r2SCAN with HSE06 band edges run on orthorhombic perovskite CaHfS₃, La_Ca defect, growth conditions giving the lowest defect formation energy finished: defect formation energy at mid-gap = -1.00 eV
HSE06 run on rhombohedral Ba₄Ir₃TaO₁₂(10-14) [R-3m, no. 166], terminated by a half layer of Ba₂O₂ over Ir, from the bulk band edges finished: electron affinity (EA) = 2.4 eV
r2SCAN run on Pt₀.₂₅Ir₀.₇₅Ge [Pnma, no. 62], random alloy finished: average volume per atom = 16 Å³ per atom
r2SCAN+rVV10 run on orthorhombic BaGa₂Sb₂(100) [Pnma, no. 62], terminated by Ga over Ba finished: surface formation energy = 0.6 J/m2
r2SCAN run on zincblende SiGe, Hᵢ defect, chemically ordered alloy finished: metastable (+1/0) defect level above the top of the valence band = 0.55 eV, metastable (0/−1) defect level above the top of the valence band = 0.03 eV
r2SCAN run on orthorhombic SrSi₆(001) [Cmcm, no. 63], terminated by a half layer of Sr over Si finished: Δz of surface Sr (positive away from the slab center) = -0.10 angstrom
r2SCAN+rVV10 with HSE06 band edges run on rhombohedral PtS₂ [R-3m, no. 166], F_S defect, growth conditions giving the lowest defect formation energy finished: E_form at the VBM (q = +1) = 0.20 eV, E_form at the VBM (q = 0) = 1.21 eV, E_form at the VBM (q = -1) = 2.67 eV, E_form at the VBM (q = -2) = 4.63 eV, E_form at the VBM (q = -3) = 6.83 eV
r2SCAN+rVV10 run on Ta₀.₂₅Mo₀.₇₅Se₂ [P6₃/mmc, no. 194], random alloy finished: average volume per atom = 21 Å³ per atom
r2SCAN with HSE06 band edges run on orthorhombic BaCl₂·H₂O [Pnma, no. 62], N_O defect finished: (+1/0) defect level above the top of the valence band = 2.04 eV, (+1/0) defect level below the bottom of the conduction band = 4.58 eV, (0/−1) defect level above the top of the valence band = 3.00 eV, (0/−1) defect level below the bottom of the conduction band = 3.62 eV
PBE0 run on monoclinic ZrO2 [P21/c], Al on Zr's site next to interstitial F (remark: Al_Zr–F_i(0) can rearrange into a lower defect; Al_Zr–F_i can rearrange into a lower defect; the host may rearrange around F_i(0); F_i can rearrange into a lower defect) finished: Eb (energy cost of separating the pair) for Al_Zr⁰ + Fᵢ⁰ ⇌ (Al_Zr-Fᵢ)⁰ = 2.02 eV
r2SCAN run on cubic CaAu₅(100) [F-43m, no. 216], terminated by a half layer of Au over 2 Au finished: Δz of surface Au (positive away from the slab center) = -0.52 angstrom
r2SCAN with HSE06 band edges run on Hf3O3N2 [Cm], Mn on Hf's site, site 2a at 0.05 0 0.68 finished: zero-phonon transition energy for hole capture by the q = -2 defect = 2.67 eV, lattice reorganization energy λ (h⁺ capture, initial q = -2) = 0.89 eV, average vibrational quantum for hole capture by a center of charge -2 = 65 meV, lower bound on the HR factor for hole capture at charge -2 = 13.7, classical energy barrier for hole capture by multiphonon emission at charge -2 = 0.90 eV, luminescence peak if a centre of charge -2 captures a hole radiatively = 1.78 eV
r2SCAN with HSE06 band edges run on olivine-type Mg₂SiSe₄, Co_Mg defect, under growth conditions most conducive to the defect, on the 4a site at (0, 0, 0) finished: E_form at the VBM (q = +2) = 0.25 eV, E_form at the VBM (q = +1) = -0.35 eV, E_form at the VBM (q = 0) = 0.32 eV, E_form at the VBM (q = -1) = 2.45 eV
HSE06 run on monoclinic InGaZnO₄ [P2/m, no. 10], nearest-neighbor V_Ga–V_O pair, chemically ordered alloy finished: metastable (+1/0) defect level above the top of the valence band = 0.86 eV, metastable (+1/0) defect level below the bottom of the conduction band = 2.13 eV
r2SCAN+rVV10 run on orthorhombic Sn₃BiAs₄(201) [Cmmm, no. 65], terminated by Sn₃BiAs₄ over Sn₃BiAs₄ finished: tensile surface stress τ averaged over in-plane directions = 1.2 N/m
r2SCAN+rVV10 with HSE06 band edges run on tetragonal SrCa₂BiN [P4/mmm, no. 123], La_Sr defect finished: (+1/0) defect level above the top of the valence band = 0.82 eV, (+1/0) defect level below the bottom of the conduction band = 0.01 eV
r2SCAN run on tetragonal NiCu₂Zn₅(101) [I4/mmm, no. 139], terminated by Zn over Zn and Cu finished: electron work function = 4.2 eV
r2SCAN+rVV10 run on monoclinic MgRhF₆ [C2/m, no. 12] finished: average volume per atom = 12 Å³ per atom
HSE06 run on BaMgF4 [Cmc21], Li on Mg's site finished: (0/−1) defect level above the top of the valence band = 1.35 eV, (0/−1) defect level below the bottom of the conduction band = 7.97 eV
HSE06 run on cubic Na₃OCl [Pm-3m, no. 221], Mg_Na defect (remark: further charges may be stable) finished: (+1/0) defect level above the top of the valence band = 3.56 eV, (+1/0) defect level below the bottom of the conduction band = 0.03 eV
r2SCAN+U run on tetragonal Ca₂FeO₃Cl(101) [P4/nmm, no. 129], terminated by O over Fe finished: m_loc of the uppermost Fe sites = 3.69 Bohr magnetons
r2SCAN with HSE06 band edges run on orthorhombic SnGe₃O₈ [Immm, no. 71], V_O defect, 4j, frac. coords. 0.5 0 0.31 finished: unpaired electron count at charge +2 = 0.00, unpaired electron count at charge +1 = 1, unpaired electron count at charge 0 = 0.00
r2SCAN with HSE06 band edges run on monoclinic Ca₅Si₂N₆ [C2/m, no. 12], Siᵢ defect finished: (+1/0) defect level above the top of the valence band = 2.05 eV, (+1/0) defect level below the bottom of the conduction band = 1.68 eV, (0/−1) defect level above the top of the valence band = 2.35 eV, (0/−1) defect level below the bottom of the conduction band = 1.38 eV, (−1/−2) defect level above the top of the valence band = 3.04 eV, (−1/−2) defect level below the bottom of the conduction band = 0.68 eV
r2SCAN with HSE06 band edges run on orthorhombic BaSi₆ON₈ [Imm2, no. 44], C_O defect finished: 0–0 transition energy for electron capture starting from charge state 0 = 2.92 eV, relaxation energy for electron capture in charge state 0 = 2.98 eV, mean phonon energy of the q → q − 1 electron-capture transition with q = 0 = 27 meV, lower limit of the Huang-Rhys parameter for electron capture at q = 0 = 108.9, configuration-coordinate crossing-point barrier for electron capture by the 0 charge state = 0.00 eV